Simulation summary

## amorphous InGaZnO4 of low density (4.75 g/cm³), O atom (neighbours Ga at 1.82 Å (which has 4 O), Ga at 1.83 Å (4 O); 3.11 Å from the defect) at an O vacancy (charge 0; the missing O was bonded to 2 In, 1 Ga and 1 Zn; nearest metals Ga at 2.0 Å, Zn at 2.5 Å, In at 2.6 Å, In at 2.9 Å and Zn at 3.3 Å)
HSE06 on r²SCAN geometries results
remark: such values missed their lab check; a learned potential made the glass
oxygen-17 quadrupolar coupling C_Q: -5.91 MHz
electric-field-gradient (EFG) asymmetry η: 0.55

## polar orthorhombic Hf0.5Zr0.5O2 (space group 29) with cation-site Dy at 6.25% and compensating O vacancies on 1.56% of the O sublattice, stress-free, one Hf15Zr15Dy2O63 SQS, homogeneous ferroelectric reversal along the tetragonal-mediated path
LDA results
remark: not checked against measurements
transition-state energy for polarization switching, relative to the initial polar state: 40.0 meV per formula unit
ΔE(reversed − initial), same dopant site occupancy: 15.8 meV per formula unit
½ΔP on switching, c-axis component: 51.3 μC/cm2

## CCHC(a) → CHC(a) + C(a) on the iridium (211) surface
rev-vdW-DF2 results
C···C distance in the TS, breaking bond: 2.23 angstrom
abs(ν_imag) at the TS, rigid slab: 353 cm^-1
net atomic Bader charges summed over the adsorbate in the transition state: -0.76 e
ZPE difference between transition state and initial state: -0.08 eV

## ZB GaAs, V_Ga–O_As pair, charge -1, spin 1/2, about Cs symmetry, nucleus: As with 4 Ga at 2.45 to 2.47 Å, 4.16 Å from the atom with the most spin, mean of 2 alike, the lower in isotropic coupling's size of 2 such
DD-PBE0 on HSE06 geometries results
remark: the isotropic part lacks core polarization
Fermi contact hyperfine constant of ⁷⁵As: 5.85 MHz
b(⁷⁵As) (anisotropic hf term, A∥ = a + 2b): 8.55 MHz